Computed values

* MnTiSe$_3$ (R3m), two-dimensional (2D) nanosheet, 2-layer stack: DFT-LDA (remark: not the ground state) net magnetic moment μ 0.93 Bohr magnetons per atom
* CuBiOTe (P4/nmm), (100) surface, 8.0 Å film: PBE+D3(BJ) ionization potential (IP) 3.71 eV
* In$_2$Ga$_3$N$_5$ (Cm), neutral nitrogen-site vacancy (V$_\text{N}$) (site 2 of 5), 30-atom supercell, elemental reference states: DFT (PBEsol) (remark: doubtful: it relaxed to a cell whose proportions differ from the given one's by over 8%) energy of formation 2.83 eV
* Al$_6$TeS$_2$Se$_3$, two-dimensional (2D) nanosheet: DFT (PBEsol) (remark: doubtful) ionization potential (IP) 5.83 eV
* HfZr$_2$N$_3$ (I4/mmm): r2SCAN meta-GGA DOS within ~0.4 eV of E$_F$ 0.307 states/eV per atom
* cubic GaAs, lead substitutional on gallium (Pb$_\text{Ga}$), 1 out of 16: DFT (PBE) (remark: doubtful: it includes the strain energy of another functional's geometry) energy of substitution 1.66 eV
* GaAl$_4$P$_5$ (R3m), (11-20) surface plane, 5.8-Å-thick slab: PBE+D3(BJ) calculated energy band gap 0.48 eV
* Ag$_3$Zn (Pm-3m), (111) surface plane, 9.2-Å-thick slab: DFT (PBEsol) DOS within ~0.2 eV of E$_F$ 0.424 states/eV per atom